Computed values

Cs₂Li₂SeS [#51]
functional: DD-RSH-CAM
calculated band gap by DD-RSH-CAM: 4.40 eV

La4Y2O9 [C2/m]
functional: DD-RSH-CAM
calculated band gap by DD-RSH-CAM: 6.18 eV